Calculated properties

[DFT (r2SCAN)] Nb2MoCr in P4/mmm: optical dielectric constant (real part, 633 nm) = 1.9, ε″(633 nm) = 28
[DFT (r2SCAN)] Zr₃IrPt₂Al₃ in P6̄2m, #189: optical dielectric constant (real part, 633 nm) = 2.5, ε″(633 nm) = 19
[DFT (r2SCAN)] Mg2RuGe2 in C2/m: optical dielectric constant (real part, 633 nm) = 2.1, ε″(633 nm) = 16
[DFT (r2SCAN)] CuNi₅Te₈ in F4̄3m, #216: optical dielectric constant (real part, 633 nm) = -4.5, ε″(633 nm) = 15
[DFT (r2SCAN)] ordered NiGa₀.₅Al₀.₅ in P4/mmm, #123: optical dielectric constant (real part, 633 nm) = 1.3, ε″(633 nm) = 7.3
[DFT (r2SCAN)] La₃Zn in P4/mmm, #123: optical dielectric constant (real part, 633 nm) = -6.4, ε″(633 nm) = 23
[DFT (r2SCAN)] Mn₂NiZn in P4mm, #99: optical dielectric constant (real part, 633 nm) = 7.0, ε″(633 nm) = 22
[DFT (r2SCAN)] Zr₂Zn₂Ga in C2/m, #12: optical dielectric constant (real part, 633 nm) = 1.9, ε″(633 nm) = 18